Compound  Symmetry  System  Theory  Remark  Result
otherwise H-covered Si(001)-2×1, with one Sb atom just under the site  -  reaction SiH2Cl2(g) → SiH2Cl* + Cl* (dissociative adsorption) at the two atoms of one dimer (bare Si and bare Si), 2.36 nm² cell  RPBE//r2SCAN+rVV10  r2SCAN+rVV10 missed its lab check on barriers  energy barrier measured from the adsorbed state 0.47 eV; ΔE‡ measured from the infinitely separated reactants 0.72 eV; activation energy for the back reaction 1.48 eV; effective energy barrier (largest climb from any state to any later state on the path) 0.72 eV
amorphous HfO2 with 6.7 F/nm²  -  reaction HfBr3* + F* → Hf vacancy + HfFBr3(g) at a top Hf atom (originally bonded to 5 F and 1 O), 1.19 nm² cell  ωB97M-V//r2SCAN+rVV10  not checked against measurements; a state may be metastable; one patch of a glass that a learned potential made; the surface is metastable, as it has a lower form  E_des of the etch product 4.48 eV
Si(100)-2×1 with the dangling bond of every dimer atom saturated by one F  -  etch step (*Si)2(*SiF)SiF + HF(g) → (*Si)(*SiF)SiF2 + *SiH (HF breaking the Si-Si back bond; doped with As; As in place of a subsurface Si, two bonds from the site), 1.18 nm² cell  HSE06-D3(BJ)//r2SCAN+rVV10  a state is metallic, and so sensitive to the k-mesh; its electronic state is in doubt; its k-points omit Γ, so the gap may be too wide  calculated energy gap Eg of the thin slab with its surface states prior to the reaction 0.00 eV; calculated thin-slab bandgap (transition state, surface states included) 0.02 eV
β-Si3N4  P63/m  Mn on Si's site, net spin 4 μB at charge -1 and 5 μB at charge -2  HSE  such barriers missed their lab check, and real ones can be far lower  classical electron-capture energy barrier from the crossing of the configuration-coordinate curves, initial charge -1 1.38 eV; Marcus electron-capture barrier, q = -1 1.32 eV; Marcus barrier height for hole trapping at the defect with charge -2 1.31 eV
W (110), bare  -  Mo(CO)6 adsorbed on a full inhibitor layer of benzotriazole (bound by benzotriazole → C6H5N3*; 2.0 per nm²), less one molecule per cell,, 1.48 nm² cell  transition-state theory on optB88-vdW//r2SCAN+rVV10  not checked against measurements; with estimated vibrations  common logarithm of k_des in s⁻¹ for the molecularly adsorbed species leaving intact at 150 °C 12.5
reaction Rh(EtCp)(cod)* → Rh(cyclo[CCH2CH2CHCHCH2CH2CH])(EtCp)* + H* on Rh(211)  -  cod: 1,5-cyclooctadiene  harmonic transition-state theory on RPBE//rev-vdW-DF2  -  log10 of the backward rate constant in site⁻¹ s⁻¹ at 300 °C and unit coverages -3.7; log10 of the reaction probability per gas-surface collision at 300 °C -12.5
AlN(10-10), with one OH on each top Al and one H on each top N, after replacing 1.1 OH per nm² by Cl  -  0.93 nm² cell  r2SCAN+rVV10  from a provisional projection; the starting surface has a lower form  initial-state average ICOHP of the back bonds to N left unbroken, for surface Al that gains 1 added Cl neighbours -5.43 eV; mean ICOHP of remaining aluminum–nitrogen back bonds after the modification at surface Al attached to 1 added Cl -5.47 eV
Cu (110), bare  -  reaction aniline → C6H6N* + H* (by C-H scission), 1.08 nm² cell, gas at 10 Pa  transition-state theory on rev-vdW-DF2//r2SCAN+rVV10  this method missed its lab check on sticking probabilities; with estimated vibrations  lg(k/s⁻¹) for the reaction starting from the adsorbed state, 250 °C 1.8
interstitial O in a-InGaZnO4 cooled at a rate of 3 K ps⁻¹  -  at a site where it rests at charge 0 as a peroxide ion, with O bonded to Zn at 2.05 Å, In at 2.24 Å, In at 2.26 Å, and O bonded to In at 2.13 Å, In at 2.17 Å, Fermi level at the conduction band minimum, against ½O2  DD-PBE0  a learned potential made the glass; not checked against measurements, and a related check on crystals missed; a single hole may be bound too weakly; one site in one model; includes a lasting rearrangement of the glass  ΔEf (charge -1) 0.19 eV
a single Mo adatom on monolayer WS2  -  -  r2SCAN+rVV10  this method missed its lab check on barriers; functionals disagree on its spin  adatom migration barrier for hopping in the most favourable direction 0.081 eV
polar orthorhombic (Pca21) HfO2 with Nb on 6.25% of the cation sites and N on 3.12% of the anion sites  -  stress-free, one quasi-random Hf30Nb2O62N2 cell, uniform polarization reversal with oxygen crossing the cation planes, through Pbcm  HSE06 on r2SCAN+rVV10 geometries  -  calculated band-gap energy (at the transition state) 4.62 eV
monoclinic (P21/c) HfO2 with Ce on 12.5% of the cation sites, with the dopants filling adjacent cation planes in turn, normal to the polar phase's c axis  -  stress-free, Hf28Ce4O64 cell  LDA  not checked against measurements  energy relative to the polar orthorhombic Pca2_1 phase -16.6 meV per formula unit